Computed values

At the HSE06 level, Ge on Si's site next to a vacancy of Si in diamond cubic Si (Fd-3m) (net spin 0 μB at charge +2 and 1 μB at charge +1) shows a ΔQ (+2/+1) of 3.77 amu^½ Å and a max. atomic displacement, +2/+1 of 0.33 Å.
At the HISS level, chromium substituting for silicon in zinc-blende Si₀.₅Ge₀.₅ (ordered alloy, total magnetic moment 2 μB for q = 0 and 3 μB for q = -1) (remark: may be a broken-symmetry spin state) shows a ΔQ (0/-1) of 2.61 amu^½ Å and a max. atomic displacement, 0/-1 of 0.14 Å.
According to HSE06, bismuth substituting for indium in c-In₂O₃ (6-fold O-coordinated In site, mean distance 2.19 Å, total magnetic moment 0 μB for q = +2 and 1 μB for q = +1, metastable configuration for q = +2) has a ΔQ (+2/+1) of 1.57 amu^½ Å and a max. atomic displacement, +2/+1 of 0.12 Å.
At the HISS level, a substitutional molybdenum dopant in cubic diamond (C) (M_tot = 0 μ_B at q = +2, M_tot = 1 μ_B at q = +1) shows a ΔQ (+2/+1) of 5.47 amu^½ Å and a max. atomic displacement, +2/+1 of 0.53 Å.
According to r²SCAN, Au on Ga's site in zinc-blende GaP (F-43m) (net spin 1 μB at charge -1 and 0 μB at charge -2) has a ΔQ (-1/-2) of 1.89 amu^½ Å and a max. atomic displacement, -1/-2 of 0.07 Å.
According to HSE06, a silicon–nitrogen divacancy in beta-N₄Si₃ (P6₃/m) (3-fold Si-coordinated N site, mean distance 1.73 Å, total magnetic moment 2 μB for q = +1 and 1 μB for q = 0) has a ΔQ (+1/0) of 1.45 amu^½ Å and a max. atomic displacement, +1/0 of 0.25 Å.
According to HSE06, interstitial H in wurtzite GaN (P63mc) (net spin 1 μB at charge 0 and 0 μB at charge -1) (remark: one charge is never the lowest (negative U)) has a ΔQ (0/-1) of 2.13 amu^½ Å and a max. atomic displacement, 0/-1 of 0.23 Å.
At the DD-r²SCAN level, aluminum substituting for lanthanum in hexagonal La₂O₃ (P3̄m1) (M_tot = 0 μ_B at q = 0, M_tot = 1 μ_B at q = -1) (remark: depends on the cell's size) shows a ΔQ (0/-1) of 2.94 amu^½ Å and a max. atomic displacement, 0/-1 of 0.15 Å.
At the HSE06 level, W on In's site in InGaZnO4 (P2/m) (with its cations ordered, on the In site with 6 O neighbours at a mean 2.19 Å, net spin 0 μB at charge +3 and 1 μB at charge +2) shows a ΔQ (+3/+2) of 7.93 amu^½ Å and a max. atomic displacement, +3/+2 of 0.53 Å.
According to HSE06, chromium substituting for hafnium in monoclinic HfO₂ (M_tot = 2 μ_B at q = +2, M_tot = 1 μ_B at q = +1) (remark: the same atoms are lower as another defect) has a ΔQ (+2/+1) of 3.56 amu^½ Å and a max. atomic displacement, +2/+1 of 0.26 Å.
According to HISS, a carbon vacancy adjacent to titanium substituting for silicon in 4H-CSi (on a hexagonal C lattice site and a quasi-cubic Si lattice site, total spin moment 1 μB in the +1 charge state and 0 μB in the 0 charge state) (remark: the spin is unsure) has a ΔQ (+1/0) of 1.51 amu^½ Å and a max. atomic displacement, +1/0 of 0.12 Å.
According to DD-r²SCAN, a silicon vacancy in low quartz (O₂Si) (total spin moment of 1 μB in the -3 charge state and 0 μB in the -4 charge state, with a metastable structure in the -4 charge state) (remark: an unsure charge correction) has a ΔQ (-3/-4) of 10.79 amu^½ Å and a max. atomic displacement, -3/-4 of 0.85 Å.
At the HSE06 level, H interstitial near the amorphous HfO₂/amorphous In₃GaZn₂O₈ interface (distance to interface 1 = 3.0 Å, in a-In₃GaZn₂O₈, CN(O) = 1 at q = +1, CN(Hf) = 1 and CN(Zn) = 1 at q = -1) (remark: one site in one model; one charge is only metastable; the glass itself may hold the carrier; its depth differs with its charge; this method missed its lab check; includes rebonding) shows a ΔQ (+1/-1) of 10.6 amu^½ Å.
At the HSE06 level, an N vacancy near the interface of Si₃N₄ on the polar faces of Al₀.₂₅Ga₀.₇₅N (3.7 Å deep in a-Si₃N₄ on N-face Al₀.₂₅Ga₀.₇₅N (0001̄), interface 2, 3 Si neighbours) (remark: one site in one model; a metastable level; the glass itself may hold the carrier; includes a wider rearrangement of the stack; the defect moves or rebonds away from this site; not converged with the cell's size; this method missed its lab check; includes rebonding) shows a ΔQ (+3/+2) of 16.2 amu^½ Å.
At the HSE06 level, ruthenium substituting for aluminum in alpha-Al₂O₃ (total spin moment of 1 μB in the -2 charge state and 2 μB in the -3 charge state, with a metastable structure in the -2 charge state) (remark: one charge is never the lowest (negative U)) shows a ΔQ (-2/-3) of 4.02 amu^½ Å and a max. atomic displacement, -2/-3 of 0.33 Å.
According to HISS, P on Si's site in HfSiO4 (I41/amd) (net spin 1 μB at charge -2 and 0 μB at charge -3) (remark: one charge is never the lowest (negative U); it has rearranged away from the named sites) has a ΔQ (-2/-3) of 9.28 amu^½ Å and a max. atomic displacement, -2/-3 of 1.09 Å.